At the PBEsol level, CdMnS2 (Cm) (+0.8% uniaxial strain along [100]) shows a mean atomic volume of 22.9 A^3/atom. At the RPBE level, Cu (Fm-3m) shows an average DOS within approximately ±0.2 eV of the Fermi level of 0.310 states/eV per atom and an average Fermi velocity of 10.72 10⁵ m/s.